When YAu2Zn3 (C2/m) is calculated with r2SCAN, the per-atom electron population of the occupied Y(4d) states is 2.3, the centroid of the occupied Y 4d PDOS (E$_{F}$ = 0) is -2.46 eV, the per-atom electron population of the occupied Au(5d) states is 9.7, the centroid of the occupied Au 5d PDOS (E$_{F}$ = 0) is -5.10 eV, the per-atom electron population of the occupied Zn(3d) states is 10 and the centroid of the occupied Zn 3d PDOS (E$_{F}$ = 0) is -7.63 eV. We ran r2SCAN+rVV10 on Ba$_{6}$TeS$_{5}$ (C2/m) and found that its per-atom electron population of the occupied S(3p) states is 5.5 and its barycentre of the filled part of the S 3p band referenced to the valence band edge E$_{v}$ is -1.01 eV. We ran r2SCAN on SnMo6Se8 (R-3) and found that its per-atom electron population of the occupied Sn(5s) states is 1.9, its centroid of the occupied Sn 5s PDOS (E$_{F}$ = 0) is -6.31 eV, its per-atom electron population of the occupied Sn(5p) states is 1.6, its per-atom electron population of the occupied Mo(4d) states is 5.2, its centroid of the occupied Mo 4d PDOS (E$_{F}$ = 0) is -2.40 eV and its per-atom electron population of the occupied Se(4p) states is 4.4. We ran r2SCAN+rVV10 on BaSnBi (Immm) and found that its per-atom electron population of the occupied Bi(6s) states is 1.8, its centroid of the occupied Bi 6s PDOS (E$_{F}$ = 0) is -11.03 eV, its per-atom electron population of the occupied Bi(6p) states is 3.7 and its centroid of the occupied Bi 6p PDOS (E$_{F}$ = 0) is -2.60 eV. We ran r2SCAN+rVV10 on Sr$_{4}$Fe$_{3}$IrSi$_{4}$ (Pm) and found that its per-atom electron population of the occupied Fe(3d) states is 6.8, its centroid of the occupied Fe 3d PDOS (E$_{F}$ = 0) is -2.63 eV, its per-atom electron population of the occupied Ir(5d) states is 8.2, its centroid of the occupied Ir 5d PDOS (E$_{F}$ = 0) is -3.55 eV, its per-atom electron population of the occupied Si(3p) states is 3.5 and its centroid of the occupied Si 3p PDOS (E$_{F}$ = 0) is -2.85 eV. When C$_{13}$H$_{20}$Br$_{2}$N$_{4}$Ni (P$\bar{1}$) is calculated with r2SCAN+rVV10, the per-atom electron population of the occupied C(2p) states is 2.9, the barycentre of the filled part of the C 2p band referenced to the valence band edge E$_{v}$ is -5.07 eV, the per-atom electron population of the occupied Br(4p) states is 5.6 and the barycentre of the filled part of the Br 4p band referenced to the valence band edge E$_{v}$ is -1.35 eV. When C$_{18}$H$_{9}$BBrF$_{2}$N$_{3}$ (P$\bar{1}$) is calculated with r2SCAN+rVV10, the per-atom electron population of the occupied C(2p) states is 2.6, the barycentre of the filled part of the C 2p band referenced to the valence band edge E$_{v}$ is -5.40 eV, the per-atom electron population of the occupied H(1s) states is 0.6, the barycentre of the filled part of the H 1s band referenced to the valence band edge E$_{v}$ is -6.33 eV, the per-atom electron population of the occupied B(2p) states is 1.0 and the barycentre of the filled part of the B 2p band referenced to the valence band edge E$_{v}$ is -7.38 eV. We ran r2SCAN+rVV10 on C12H18MoN6O3 (R-3) and found that its per-atom electron population of the occupied Mo(4d) states is 3.5, its barycentre of the filled part of the Mo 4d band referenced to the valence band edge E$_{v}$ is -3.25 eV, its per-atom electron population of the occupied C(2p) states is 2.8, its barycentre of the filled part of the C 2p band referenced to the valence band edge E$_{v}$ is -4.89 eV, its per-atom electron population of the occupied O(2p) states is 4.7 and its barycentre of the filled part of the O 2p band referenced to the valence band edge E$_{v}$ is -1.60 eV. When Cs3TiF7 (P4/mbm) is calculated with r2SCAN, the per-atom electron population of the occupied Cs(5p) states is 5.9, the barycentre of the filled part of the Cs 5p band referenced to the valence band edge E$_{v}$ is -5.71 eV, the per-atom electron population of the occupied Ti(3d) states is 1.8, the barycentre of the filled part of the Ti 3d band referenced to the valence band edge E$_{v}$ is -4.20 eV, the per-atom electron population of the occupied F(2p) states is 5.6 and the barycentre of the filled part of the F 2p band referenced to the valence band edge E$_{v}$ is -2.80 eV. We ran r2SCAN+rVV10 on CsKTl$_{2}$Br$_{4}$ (P2/m) and found that its per-atom electron population of the occupied Tl(6p) states is 0.8, its per-atom electron population of the occupied Br(4p) states is 5.6 and its barycentre of the filled part of the Br 4p band referenced to the valence band edge E$_{v}$ is -1.49 eV. We ran r2SCAN+U on BaNi$_{3}$(CO$_{3}$)$_{4}$ (R32) and found that its per-atom electron population of the occupied Ba(5p) states is 5.9, its barycentre of the filled part of the Ba 5p band referenced to the valence band edge E$_{v}$ is -10.44 eV, its per-atom electron population of the occupied Ni(3d) states is 8.2, its barycentre of the filled part of the Ni 3d band referenced to the valence band edge E$_{v}$ is -2.79 eV, its per-atom electron population of the occupied C(2p) states is 1.4 and its barycentre of the filled part of the C 2p band referenced to the valence band edge E$_{v}$ is -6.51 eV. When Fe3C (P6322) is calculated with r2SCAN, the per-atom electron population of the occupied Fe(3d) states is 6.6, the centroid of the occupied Fe 3d PDOS (E$_{F}$ = 0) is -2.75 eV, the per-atom electron population of the occupied C(2p) states is 3.5 and the centroid of the occupied C 2p PDOS (E$_{F}$ = 0) is -5.61 eV. We ran r2SCAN on UNpSbN2 (I4mm) and found that its per-atom electron population of the occupied Np(5f) states is 3.9, its centroid of the occupied Np 5f PDOS (E$_{F}$ = 0) is -1.27 eV, its per-atom electron population of the occupied Sb(5s) states is 1.5, its centroid of the occupied Sb 5s PDOS (E$_{F}$ = 0) is -9.12 eV, its per-atom electron population of the occupied Sb(5p) states is 3.4 and its centroid of the occupied Sb 5p PDOS (E$_{F}$ = 0) is -2.11 eV. When Ba$_{2}$NiAgN (P4/mmm) is calculated with r2SCAN, the per-atom electron population of the occupied Ba(5p) states is 6.0, the centroid of the occupied Ba 5p PDOS (E$_{F}$ = 0) is -14.05 eV, the per-atom electron population of the occupied Ni(3d) states is 8.6, the centroid of the occupied Ni 3d PDOS (E$_{F}$ = 0) is -2.27 eV, the per-atom electron population of the occupied Ag(4d) states is 9.9 and the centroid of the occupied Ag 4d PDOS (E$_{F}$ = 0) is -5.32 eV. We ran r2SCAN+U+rVV10 on RbTl$_{3}$Mn$_{2}$Cl$_{9}$ (P$\bar{3}$m1) and found that its per-atom electron population of the occupied Rb(4p) states is 6.0, its centroid of the occupied Rb 4p PDOS (E$_{F}$ = 0) is -9.78 eV, its per-atom electron population of the occupied Tl(6s) states is 2.0, its centroid of the occupied Tl 6s PDOS (E$_{F}$ = 0) is -3.72 eV, its per-atom electron population of the occupied Tl(6p) states is 0.7 and its per-atom electron population of the occupied Mn(3d) states is 5.1. We ran r2SCAN+U on CuZn(SeO$_{3}$)$_{2}$ (P2$_{1}$/c) and found that its per-atom electron population of the occupied Cu(3d) states is 9.2, its barycentre of the filled part of the Cu 3d band referenced to the valence band edge E$_{v}$ is -3.38 eV, its per-atom electron population of the occupied Zn(3d) states is 9.9, its barycentre of the filled part of the Zn 3d band referenced to the valence band edge E$_{v}$ is -4.74 eV, its per-atom electron population of the occupied Se(4p) states is 2.1 and its barycentre of the filled part of the Se 4p band referenced to the valence band edge E$_{v}$ is -4.91 eV. When Sc$_{2}$Ga$_{8}$Al (P4/mmm) is calculated with r2SCAN, the per-atom electron population of the occupied Sc(3d) states is 2.1, the centroid of the occupied Sc 3d PDOS (E$_{F}$ = 0) is -2.25 eV, the per-atom electron population of the occupied Ga(4s) states is 1.1, the centroid of the occupied Ga 4s PDOS (E$_{F}$ = 0) is -6.22 eV, the per-atom electron population of the occupied Ga(4p) states is 2.0 and the centroid of the occupied Ga 4p PDOS (E$_{F}$ = 0) is -3.75 eV. When Ca$_{2}$FeAsO$_{6}$ (P4mm) is calculated with r2SCAN+U, the per-atom electron population of the occupied O(2p) states is 5.2 and the barycentre of the filled part of the O 2p band referenced to the valence band edge E$_{v}$ is -2.84 eV. When La$_{2}$Ni$_{4}$ZnGe$_{3}$ (P$\bar{4}$m2) is calculated with r2SCAN, the per-atom electron population of the occupied Zn(3d) states is 9.9, the centroid of the occupied Zn 3d PDOS (E$_{F}$ = 0) is -7.46 eV, the per-atom electron population of the occupied Ge(4s) states is 1.4, the centroid of the occupied Ge 4s PDOS (E$_{F}$ = 0) is -8.92 eV, the per-atom electron population of the occupied Ge(4p) states is 3.2 and the centroid of the occupied Ge 4p PDOS (E$_{F}$ = 0) is -3.07 eV. We ran r2SCAN on BiV$_{3}$O$_{9}$ (C222$_{1}$) and found that its per-atom electron population of the occupied Bi(6s) states is 1.8, its barycentre of the filled part of the Bi 6s band referenced to the valence band edge E$_{v}$ is -7.54 eV, its per-atom electron population of the occupied Bi(6p) states is 1.1, its barycentre of the filled part of the Bi 6p band referenced to the valence band edge E$_{v}$ is -3.70 eV, its per-atom electron population of the occupied V(3d) states is 2.9 and its barycentre of the filled part of the V 3d band referenced to the valence band edge E$_{v}$ is -3.23 eV. We ran r2SCAN on CeNH (F-43m) and found that its per-atom electron population of the occupied H(1s) states is 1.1 and its barycentre of the filled part of the H 1s band referenced to the valence band edge E$_{v}$ is -2.20 eV. We ran r2SCAN on VMn$_{2}$NiP$_{2}$ (Pmc2$_{1}$) and found that its per-atom electron population of the occupied V(3d) states is 4.1, its centroid of the occupied V 3d PDOS (E$_{F}$ = 0) is -2.12 eV, its per-atom electron population of the occupied Mn(3d) states is 5.8, its centroid of the occupied Mn 3d PDOS (E$_{F}$ = 0) is -2.72 eV, its per-atom electron population of the occupied Ni(3d) states is 8.8 and its centroid of the occupied Ni 3d PDOS (E$_{F}$ = 0) is -2.78 eV. When SrAu$_{2}$GaAl (P4/nmm) is calculated with r2SCAN, the per-atom electron population of the occupied Au(5d) states is 9.6, the centroid of the occupied Au 5d PDOS (E$_{F}$ = 0) is -5.18 eV, the per-atom electron population of the occupied Ga(4s) states is 1.5, the centroid of the occupied Ga 4s PDOS (E$_{F}$ = 0) is -6.34 eV, the per-atom electron population of the occupied Ga(4p) states is 2.6 and the centroid of the occupied Ga 4p PDOS (E$_{F}$ = 0) is -2.92 eV. We ran r2SCAN on Ti$_{2}$CoPt$_{2}$CuZn$_{2}$ (P$\bar{4}$m2) and found that its per-atom electron population of the occupied Ti(3d) states is 3.0, its centroid of the occupied Ti 3d PDOS (E$_{F}$ = 0) is -2.45 eV, its per-atom electron population of the occupied Co(3d) states is 7.8, its centroid of the occupied Co 3d PDOS (E$_{F}$ = 0) is -2.35 eV, its per-atom electron population of the occupied Pt(5d) states is 9.0 and its centroid of the occupied Pt 5d PDOS (E$_{F}$ = 0) is -4.16 eV. When Ba$_{2}$PdCuZn$_{6}$ (Fm$\bar{3}$m) is calculated with r2SCAN, the per-atom electron population of the occupied Zn(3d) states is 10 and the centroid of the occupied Zn 3d PDOS (E$_{F}$ = 0) is -7.46 eV. We ran r2SCAN on Y$_{3}$RhPt$_{2}$Zn$_{2}$Sn (Amm2) and found that its per-atom electron population of the occupied Zn(3d) states is 10, its centroid of the occupied Zn 3d PDOS (E$_{F}$ = 0) is -7.16 eV, its per-atom electron population of the occupied Sn(5s) states is 1.4, its centroid of the occupied Sn 5s PDOS (E$_{F}$ = 0) is -7.95 eV, its per-atom electron population of the occupied Sn(5p) states is 2.9 and its centroid of the occupied Sn 5p PDOS (E$_{F}$ = 0) is -3.12 eV. When PbSnF$_{6}$ (R$\bar{3}$) is calculated with r2SCAN, the per-atom electron population of the occupied Pb(6s) states is 1.9, the barycentre of the filled part of the Pb 6s band referenced to the valence band edge E$_{v}$ is -3.73 eV, the per-atom electron population of the occupied Pb(6p) states is 0.6, the barycentre of the filled part of the Pb 6p band referenced to the valence band edge E$_{v}$ is -3.18 eV, the per-atom electron population of the occupied Sn(5s) states is 0.5 and the barycentre of the filled part of the Sn 5s band referenced to the valence band edge E$_{v}$ is -6.31 eV. We ran r2SCAN on ThHg$_{3}$ (P6$_{3}$/mmc) and found that its per-atom electron population of the occupied Th(6d) states is 3.6, its centroid of the occupied Th 6d PDOS (E$_{F}$ = 0) is -2.28 eV, its per-atom electron population of the occupied Th(5f) states is 0.5, its centroid of the occupied Th 5f PDOS (E$_{F}$ = 0) is -1.75 eV, its per-atom electron population of the occupied Hg(5d) states is 9.9 and its centroid of the occupied Hg 5d PDOS (E$_{F}$ = 0) is -7.63 eV. We ran r2SCAN on La$_{2}$NiPd$_{3}$Sb$_{4}$ (P$\bar{4}$m2) and found that its per-atom electron population of the occupied La(5d) states is 2.1, its centroid of the occupied La 5d PDOS (E$_{F}$ = 0) is -2.47 eV, its per-atom electron population of the occupied La(4f) states is 0.2, its centroid of the occupied La 4f PDOS (E$_{F}$ = 0) is -1.70 eV, its per-atom electron population of the occupied Ni(3d) states is 9.0 and its centroid of the occupied Ni 3d PDOS (E$_{F}$ = 0) is -1.50 eV. When Ca$_{2}$Pd$_{4}$ZnSb$_{3}$ (P$\bar{4}$m2) is calculated with r2SCAN, the per-atom electron population of the occupied Sb(5p) states is 3.9 and the centroid of the occupied Sb 5p PDOS (E$_{F}$ = 0) is -3.42 eV. When ScPd$_{6}$Au$_{5}$ (Immm) is calculated with r2SCAN, the per-atom electron population of the occupied Sc(3d) states is 1.7, the centroid of the occupied Sc 3d PDOS (E$_{F}$ = 0) is -2.82 eV, the per-atom electron population of the occupied Pd(4d) states is 9.4, the centroid of the occupied Pd 4d PDOS (E$_{F}$ = 0) is -2.31 eV, the per-atom electron population of the occupied Au(5d) states is 9.7 and the centroid of the occupied Au 5d PDOS (E$_{F}$ = 0) is -4.12 eV. When YPt$_{3}$Ga$_{3}$ (R$\bar{3}$) is calculated with r2SCAN, the per-atom electron population of the occupied Y(4d) states is 2.1, the centroid of the occupied Y 4d PDOS (E$_{F}$ = 0) is -3.21 eV, the per-atom electron population of the occupied Pt(5d) states is 8.9, the centroid of the occupied Pt 5d PDOS (E$_{F}$ = 0) is -3.81 eV, the per-atom electron population of the occupied Ga(4s) states is 1.1 and the centroid of the occupied Ga 4s PDOS (E$_{F}$ = 0) is -7.11 eV.